According to r2SCAN+rVV10, one CH4 molecule in non-crystalline TiSi₂O₆ (at one cell's lowest site, centred 3.04 Å from the nearest atom of the undisturbed glass, closest contact H to O 2.56 Å, at rest) (remark: a learned potential made the glass) has a harmonic wavenumber ν̃ of the 7th highest guest mode in a rigid glass matrix of 1320 cm^-1, a harmonic wavenumber ν̃ of the 8th highest guest mode in a rigid glass matrix of 1320 cm^-1, a harmonic wavenumber ν̃ of the 9th highest guest mode in a rigid glass matrix of 1310 cm^-1, a harmonic wavenumber ν̃ of the 10th highest guest mode in a rigid glass matrix of 250 cm^-1, a harmonic wavenumber ν̃ of the 11th highest guest mode in a rigid glass matrix of 220 cm^-1 and a harmonic wavenumber ν̃ of the 12th highest guest mode in a rigid glass matrix of 190 cm^-1.